Calculated properties

Task: estimate the r2SCAN result for a neutral Sn monovacancy in rhombohedral LiSnTe2 (space group R-3m, rhombohedral) (Sn-rich regime).
Answer: formation energy 1.71 eV

Task: estimate the r2SCAN result for tetragonal V5Sb4 (space group I4/m, tetragonal).
Answer: volume 20.5 Å³/atom

Task: estimate the r2SCAN+rVV10 result for tetragonal Hg7Cd24AuTe32 (100) (space group P-42m, tetragonal).
Answer: surface energy 0.48 J/m2

Task: estimate the r2SCAN result for orthorhombic NiRh2 (space group Immm, orthorhombic).
Answer: mean energy of a set of vacancies 1.69 eV

Q: What does r2SCAN give for the (111) surface of La4SbTe7 (space group P-4m2)?
A: The work function is 3.88 eV.

Q: What does r2SCAN, against HSE06's band edges give for Cr replacing Hf in triclinic ordered Hf0.875Ti0.125O2 (space group P-1, triclinic)?
A: The defect's donor level, below the conduction-band bottom is 3.33 eV, the defect's acceptor level, above the valence-band top is 1.78 eV and the defect's deepest level, from the nearer band edge is 1.78 eV.

Q: What does r2SCAN give for monoclinic TlNi3O6 (space group C2/m, monoclinic)?
A: The formation energy is -0.96 eV/atom.

Q: What does HSE06 give for sillenite PbBi12O20?
A: The calculated least direct gap is 3.11 eV.